Within rev-vdW-DF2, the loss of Cl from Al(N(CH3)2)Cl* to form Al(N(CH3)2)* and Cl* on the mixed Al/Sc termination of Al3Sc(111) (remark: this method missed its lab check) is found to have an activation barrier relative to the adsorbed reactant of 0.47 eV.

Within r2SCAN meta-GGA, an O atom (bonded to 1 In and 3 Zn; 3.79 Å from the defect) at an O vacancy holding two H (charge 0; as two H on metals; the missing O was bonded to 1 In and 3 Zn; nearest metals Zn at 2.0 Å, Zn at 2.1 Å, In at 2.4 Å, Zn at 2.6 Å and Zn at 2.6 Å) in amorphous indium-zinc oxide (1:5 In:Zn) (remark: such values missed their lab check; a learned potential made the glass) is found to have a ¹⁷O C_Q of -2.44 MHz and an EFG asymmetry parameter η of 0.49.

Within PBEsol on rescaled r2SCAN geometries, a freestanding 1.1-nm-thick (100)-oriented thin film of cubic cobalt monosilicide in P2_13, cubic (20 atomic layers, both faces Co/Si-terminated and cut 0.87 Å above the next Co/Si layer, 300 K, current along the less conductive in-plane <100> axis) (remark: not checked against measurements; functionals differ widely on its moments) is found to have a ballistic conductance per unit width G/W of 4.77 G₀/nm, a Sharvin conductance per unit area of 0.337 ×10¹⁵ S/m², a ballistic conductance per area normalized to the bulk value of 4.46 and a bulk-normalized conductivity (CRTA, same τ as bulk) of 3.69.

Within r2SCAN+rVV10, a 3-atom Ir cluster on bare α-Al2O3(0001) (unreacted with the surface) (remark: this method missed its lab check; the flat form isn't level) is found to have an energy of the heaped or upright form less the flat-lying form of 0.17 eV.